Calculated properties

a zero-bias junction of FE Hf0.5Zr0.5O2(001) (Pca2_1) with Ti-terminated TiN(111) on both sides (8 cation planes thick, ordered alloy, rock-salt TiN strained to fit the film, abrupt single-domain model, polarization counted from cubic fluorite, with W in place of the metal of the electrode's first plane at its top interface, polarized away from the top interface, planes counted from the interface that the polarization points away from) was studied in r2SCAN+rVV10 (remark: not checked against measurements; the film became distorted at an interface), where its layer-averaged cation Bader charge (cation layer 1) equals 2.35 e, its layer-averaged cation Bader charge (cation layer 2) equals 2.67 e, its layer-averaged cation Bader charge (cation layer 3) equals 2.67 e, its layer-averaged cation Bader charge (cation layer 4) equals 2.67 e, its layer-averaged cation Bader charge (cation layer 5) equals 2.67 e and its layer-averaged cation Bader charge (cation layer 6) equals 2.64 e.

a wurtzite-phase Al0.86B0.14N(0001) layer between two iridium (111) contacts held at the same potential (8 cation layers, cation-ordered alloy with the minority species in zigzag chains, face-centered cubic Ir strained into lattice match with the film, sharp-interface monodomain model, layers indexed from the interface at the tail of P) was studied in r2SCAN+rVV10 (remark: not checked against measurements), where its layer-averaged cation Bader charge (cation layer 1) equals 2.36 e, its layer-averaged cation Bader charge (cation layer 2) equals 2.36 e, its layer-averaged cation Bader charge (cation layer 3) equals 2.36 e, its layer-averaged cation Bader charge (cation layer 4) equals 2.36 e, its layer-averaged cation Bader charge (cation layer 5) equals 2.36 e and its layer-averaged cation Bader charge (cation layer 6) equals 2.36 e.